ML MoS2, one impact of a neutral 25 eV F atom, incident along the normal, aimed at a point 0.1 Å from the highest Mo atom, on a line that passes 1.77 Å from S at the top and 1.80 Å from S at the top, slab at 0 K; r²SCAN molecular dynamics (remark: not checked against measurements; one trajectory, not a mean); final count N_broken of broken slab bonds 0.00